Computed values

Fe3Al2Si3 in P-1, (100) surface, 8.4 Å film; CHGNet 0.3.0 (machine-learned potential); surface energy σ 1.39 J m-2
In2GaAl2AsSb4 in C2; PET-OMAD-S (machine-learned potential); ΔHf -0.12 eV/atom
Si4CGe3 in R3m, aluminum substituting for silicon (site 1 of 4), Al doping level: 25%; PBEsol; density of states within about 0.4 eV of the Fermi energy 0.211 states/eV per atom
ordered FeGe0.5Si0.5 in P-6m2; PET-OMat-S (machine-learned potential); compression modulus 161 GPa
ordered Cd0.5Zn0.5O in Pmn21, (100) surface, slab thickness = 8.5 Å; PBEsol+D3(BJ); electron affinity χ 4.78 eV
Ti3SeS2 in Cm, (010) surface, slab thickness = 4.9 Å; RPBE; density of states within about 0.2 eV of the Fermi energy 0.919 states/eV per atom
Fe5Co in Cmmm, (010) surface, slab thickness = 4.0 Å; r2SCAN; E_vac − EF 4.85 eV
Cu3Ni in Pm-3m, (111) surface, slab thickness = 8.2 Å; PBE; density of states within about 0.2 eV of the Fermi energy 0.521 states/eV per atom